Crystal, Case, Method, Remark, Result
the aqueous cleavage of the Si-H bond of Si(GeH3)(OH)2-H (a cluster model of SiGe) by OH⁻, "3 further explicit waters, etchant at 1 mol/L, associative path", LC-ωPBE-D3(BJ)/SMD//B3LYP-D4, this method missed its lab check; the change with temperature is unreliable, "log10 k (Eyring, per bond, k in s⁻¹, 80 °C, 1 M etchant) 4.4"
H3O⁺-assisted hydrolysis of Si(OH)3–OSiH3 (a cluster mimicking SiO2) at the Si–O bond in water, "1 further explicit water, etchant at 1 mol/L, associative path", ωB97M-V/C-PCM//B3LYP-D4, "this method missed its lab check; the change with temperature is unreliable; with so few waters the separated reactants lie too high, so the etchant seems too reactive", "log10 k (Eyring, per bond, k in s⁻¹, 80 °C, 1 M etchant) 1.7; log10 k (Eyring, per bond, k in s⁻¹, 160 °C, 1 M etchant) 2.4"
the aqueous cleavage of the Ge-O bond of GeF3-OSiH3 (a cluster model of SiGe's oxide) by H2O2 (keeping its O-O bond), "3 further explicit waters, etchant at 1 mol/L, associative path", PBE0-D3(BJ)/SMD//B3LYP-D4, this method missed its lab check; the change with temperature is unreliable, "log10 k (Eyring, per bond, k in s⁻¹, 80 °C, 1 M etchant) 6.2"
the aqueous cleavage of the Si-N bond of Si(OH)2F-NHSiH3 (a cluster model of silicon nitride) by OH⁻, "3 further explicit waters, etchant at 1 mol/L, associative path", LC-ωPBE-D3(BJ)/SMD//B3LYP-D4, this method missed its lab check; the change with temperature is unreliable; ωB97M-V's Si-N barriers are far below those from measured etch rates, "log10 k (Eyring, per bond, k in s⁻¹, 80 °C, 1 M etchant) 5.0"
"aqueous Si(OSiH3)2F-OSiH3 + NH2O⁻ reaction (Si–O cleavage, SiO2 cluster model)", "3 further explicit waters, etchant at 1 mol/L, associative path", PBE0-D3(BJ)/SMD//B3LYP-D4, this method missed its lab check; the change with temperature is unreliable, "log10 k (Eyring, per bond, k in s⁻¹, 80 °C, 1 M etchant) 4.2"
Ge–Ge bond cleavage by water in the Ge cluster model GeH(GeH3)(OH)-GeH3 in the aqueous phase, "3 further explicit waters, in pure water, direct path with no adduct", r2SCAN-D4/SMD//B3LYP-D4, this method missed its lab check; the change with temperature is unreliable; ωB97M-V's barriers for Ge and SiGe are far above those from measured etch rates, log10(k_Eyring/s⁻¹) per bond at 80 °C in pure water -8.6; log10(k_Eyring/s⁻¹) per bond at 160 °C in pure water -6.0
"aqueous GeF3-SiH3 + HF2⁻ reaction (Ge–Si cleavage, SiGe cluster model)", "3 further explicit waters, etchant at 1 mol/L, associative path", PBE0-D3(BJ)/SMD//B3LYP-D4, this method missed its lab check; the change with temperature is unreliable; ωB97M-V's barriers for Ge and SiGe are far above those from measured etch rates, "log10 k (Eyring, per bond, k in s⁻¹, 80 °C, 1 M etchant) -8.4"
the aqueous cleavage of the Ga-P bond of GaCl2(H2O)-PH2 (a cluster model of GaP) by HF, "3 further explicit waters, etchant at 1 mol/L, a path on which the metal first binds the new group", PBE0-D3(BJ)/SMD//B3LYP-D4, "this method missed its lab check; the change with temperature is unreliable; the metal has fewer neighbors than in many solids, so may react far more easily than its film; the metal may hold too few waters; ωB97M-V's barriers on metals are below measured ones", "log10 k (Eyring, per bond, k in s⁻¹, 80 °C, 1 M etchant) 6.8"
Si–O scission in Si(OH)3-OH by HF2⁻(aq), "1 further explicit water, etchant at 1 mol/L, associative path", PBE0-D3(BJ)/SMD//B3LYP-D4, "this method missed its lab check; the change with temperature is unreliable; with so few waters the separated reactants lie too high, so the etchant seems too reactive", "log10 k (Eyring, per bond, k in s⁻¹, 80 °C, 1 M etchant) 5.2"
NH3-promoted aqueous-phase hydrolysis of the Si-O linkage in the SiF3-OSi(OH)3 cluster representing SiO2, "3 further explicit waters, etchant at 1 mol/L, associative path", r2SCAN-D4/SMD//B3LYP-D4, this method missed its lab check; the change with temperature is unreliable, "log10 k (Eyring, per bond, k in s⁻¹, 80 °C, 1 M etchant) 4.1"
splitting of Ge(SiH3)(OH)2-SiH3 (model cluster for SiGe) at its Ge–Si bond by aqueous HF with two etchant molecules taking part, "3 further explicit waters, etchant at 1 mol/L, its parts already together, direct path with no adduct", LC-ωPBE-D3(BJ)/SMD//B3LYP-D4, this method missed its lab check; the change with temperature is unreliable; ωB97M-V's barriers for Ge and SiGe are far above those from measured etch rates, log10 of the Eyring rate constant per bond (s⁻¹) at 80 °C and 1 M preassociated etchant -13.4
wet-etch step in which aqueous OH⁻ cleaves the SiC or SiCO model cluster Si(OH)3-CH2SiH3 at the Si-C bond, "no further explicit waters, etchant at 1 mol/L, associative path", DLPNO-CCSD(T)/CBS//B3LYP-D4 plus ωB97M-V/SMD solvation, "this method missed its lab check; the change with temperature is unreliable; with so few waters the separated reactants lie too high, so the etchant seems too reactive", "log10 k (Eyring, per bond, k in s⁻¹, 80 °C, 1 M etchant) 0.1"
"Ge(OSiH3)2(SiH3)-SiH3 + OH⁻(aq) (Ge–Si cleavage, cluster model of SiGe under native oxide)", "3 further explicit waters, etchant at 1 mol/L, associative path", LC-ωPBE-D3(BJ)/SMD//B3LYP-D4, "this method missed its lab check; the change with temperature is unreliable; rough, as its top isn't a saddle; ωB97M-V's barriers for Ge and SiGe are far above those from measured etch rates", "log10 k (Eyring, per bond, k in s⁻¹, 80 °C, 1 M etchant) -1.3"
Ge–H bond scission by HF2⁻(aq) in the GeH(GeH3)2-H cluster model of germanium, "no further explicit waters, etchant at 1 mol/L, direct path with no adduct", PBE0-D3(BJ)/SMD//B3LYP-D4, "this method missed its lab check; the change with temperature is unreliable; with so few waters the separated reactants lie too high, so the etchant seems too reactive; ωB97M-V's barriers for Ge and SiGe are far above those from measured etch rates", "log10 k (Eyring, per bond, k in s⁻¹, 80 °C, 1 M etchant) -6.5"
aqueous reaction of HF plus H3O⁺ with BF2-OSi(OH)3 (a cluster representing borosilicate glass) that breaks the B-O bond, "3 further explicit waters, etchant at 1 mol/L, its parts already together, associative path", PBE0-D3(BJ)/SMD//B3LYP-D4, "this method missed its lab check; the change with temperature is unreliable; rough, as its top isn't a saddle", log10 of the Eyring rate constant per bond (s⁻¹) at 80 °C and 1 M preassociated etchant 3.5
the aqueous cleavage of the Si-N bond of Si(NHSiH3)(NH2)2-NH2 (a cluster model of silicon nitride) by OH⁻, "3 further explicit waters, etchant at 1 mol/L, associative path", ωB97M-V/C-PCM//B3LYP-D4, this method missed its lab check; the change with temperature is unreliable; ωB97M-V's Si-N barriers are far below those from measured etch rates, "log10 k (Eyring, per bond, k in s⁻¹, 80 °C, 1 M etchant) 1.8"